Simulation summary

Formula; Space group; Case; Functional; Remark; Result
V2NbMoTe8; No. 25; neutral vanadium monovacancy (site 2 of 2), 24-atom cell; HSE06 hybrid DFT; -; "electronic DOS in a window of about ±0.4 eV centered on the Fermi energy 0.362 states/eV per atom; spin polarization near the Fermi level -2.85 %; maximum local spin moment 1.408 μ_B"
ZrRh26; Fm-3m; -; HSE06 hybrid DFT; -; electronic DOS in a window of about ±0.4 eV centered on the Fermi energy 0.913 states/eV per atom
Ba2Mg6In; No. 12; -; rev-vdW-DF2; -; electronic DOS in a window of about ±0.4 eV centered on the Fermi energy 0.646 states/eV per atom
GdCu2O4; No. 88; neutral gadolinium antisite on the copper site, 28-atom cell; HSE06 hybrid DFT; -; "electronic DOS in a window of about ±0.4 eV centered on the Fermi energy 0.066 states/eV per atom; spin polarization near the Fermi level 99.23 %; net μ_spin per cell 39 μ_B; maximum local spin moment 6.946 μ_B"
Ta6W5Ru; Immm; neutral W vacancy (site 1 of 3), 24-atom cell; GGA-PBEsol; doubtful: it relaxed to a cell whose proportions differ from the given one's by over 8%; electronic DOS in a window of about ±0.4 eV centered on the Fermi energy 0.665 states/eV per atom
Zr2Ni2Ag; No. 127; cobalt replacing nickel, 1 in 12; GGA-PBEsol; -; electronic DOS in a window of about ±0.4 eV centered on the Fermi energy 0.763 states/eV per atom
Rh4NiZnIn2; No. 123; tin replacing indium (site 2 of 2), 12.5% Sn; r2SCAN meta-GGA; -; "electronic DOS in a window of about ±0.4 eV centered on the Fermi energy 0.528 states/eV per atom; spin polarization near the Fermi level -53.95 %; net μ_spin per cell 8.521 μ_B; maximum local spin moment 1.128 μ_B"
Ti3Nb2Al2C3; No. 166; neutral niobium monovacancy, 40-atom cell; v2-sregTM; -; electronic DOS in a window of about ±0.4 eV centered on the Fermi energy 0.403 states/eV per atom
EuCuAuGe2; F222; -; rMS-RPBEl; -; "electronic DOS in a window of about ±0.4 eV centered on the Fermi energy 1.515 states/eV per atom; spin polarization near the Fermi level 80.45 %; maximum local spin moment 6.500 μ_B"
La2AuCu4Si3; C222; Al substituting for Si (5-fold site), 1 in 9; r2SCAN meta-GGA; -; electronic DOS in a window of about ±0.4 eV centered on the Fermi energy 0.417 states/eV per atom
La2TiIr4Ge3; P-4m2; -; GGA-PBEsol; -; electronic DOS in a window of about ±0.4 eV centered on the Fermi energy 0.659 states/eV per atom
Ta3MoGa2C2; No. 156; germanium replacing gallium (next to 6 Ga and 6 Ta), 1 in 8; r2SCAN meta-GGA; -; electronic DOS in a window of about ±0.4 eV centered on the Fermi energy 0.405 states/eV per atom
L12 trinickel silicide; -; -; rev-vdW-DF2; -; electronic DOS in a window of about ±0.4 eV centered on the Fermi energy 0.635 states/eV per atom
Pd9AgZn2; No. 123; -; r2SCAN meta-GGA; -; electronic DOS in a window of about ±0.4 eV centered on the Fermi energy 0.820 states/eV per atom
CaPtSi; P213; -; BEEF-vdW; -; electronic DOS in a window of about ±0.4 eV centered on the Fermi energy 0.296 states/eV per atom
CuFeSb; R3m; Zn substituting for Cu (8-fold site), 1 in 8; DFT-LDA; -; "electronic DOS in a window of about ±0.4 eV centered on the Fermi energy 0.681 states/eV per atom; spin polarization near the Fermi level -15.83 %; net μ_spin per cell 16.06 μ_B; maximum local spin moment 2.426 μ_B"
Y2CoNi3Ga4; No. 115; neutral nickel monovacancy (4-fold site), 30-atom cell; GGA-PBEsol; -; electronic DOS in a window of about ±0.4 eV centered on the Fermi energy 0.700 states/eV per atom
NbRu5NiAl5; No. 119; -; vdW-DF-cx; -; electronic DOS in a window of about ±0.4 eV centered on the Fermi energy 0.475 states/eV per atom
PdSn5; Fmmm; Bi substituting for Sn (site 1 of 3), 1 in 20; LDA (VWN); -; electronic DOS in a window of about ±0.4 eV centered on the Fermi energy 0.443 states/eV per atom
Fe2PtNi5; Cmmm; Ru substituting for Fe, 12.5% Ru; GGA-PBEsol; -; "electronic DOS in a window of about ±0.4 eV centered on the Fermi energy 0.991 states/eV per atom; spin polarization near the Fermi level -51.48 %; net μ_spin per cell 36.09 μ_B; maximum local spin moment 2.979 μ_B"
Ta2RuCo5; No. 65; tungsten replacing tantalum, 1 in 8; HISS; -; electronic DOS in a window of about ±0.4 eV centered on the Fermi energy 0.223 states/eV per atom
Mg3Hf2; R-3m; -; GGA-PBEsol; -; electronic DOS in a window of about ±0.4 eV centered on the Fermi energy 0.654 states/eV per atom
ZrMoO4; Cmmm; neutral Zr vacancy, 24-atom cell; r2SCAN meta-GGA; -; "electronic DOS in a window of about ±0.4 eV centered on the Fermi energy 0.139 states/eV per atom; spin polarization near the Fermi level 95.66 %; net μ_spin per cell 4 μ_B; maximum local spin moment 0.695 μ_B"
chromium gallium carbide MAX phase; -; boron replacing carbon, 25% B; GGA-PBEsol; -; "electronic DOS in a window of about ±0.4 eV centered on the Fermi energy 0.879 states/eV per atom; spin polarization near the Fermi level 1.33 %; net μ_spin per cell 0.464 μ_B; maximum local spin moment 0.218 μ_B"